Q: What does PBEsol give for HfTaNbWSi<sub>2</sub> (Cm)?
A: The bulk modulus B is 212 GPa.

Q: What does PET-MAD-S 1.6 (machine-learned potential) give for La<sub>3</sub>InGe (Fmmm)?
A: The bulk modulus B is 54 GPa.

Q: What does vdW-DF3-opt2 give for Hf<sub>2</sub>RuRh (P4/mmm)?
A: The bulk modulus B is 200 GPa.

Task: estimate the SG4 result for AuAlSeS (Cm).
Answer: bulk modulus B 77 GPa

Q: What does PBEsol give for K<sub>2</sub>MgCoH<sub>6</sub> (P-3m1)?
A: The bulk modulus B is 23 GPa.

Task: estimate the PET-MAD-S 1.6 (machine-learned potential) result for WIr<sub>2</sub>Al (P4/mmm).
Answer: bulk modulus B 236 GPa

Task: estimate the rigid-ion Morse (force field) result for BaSr<sub>2</sub>Sc<sub>2</sub>O<sub>6</sub> (I4/mmm).
Answer: bulk modulus B 100 GPa

Q: What does PET-OMat-S (machine-learned potential) give for Sr7CaNi4 (P1)?
A: The bulk modulus B is 15 GPa.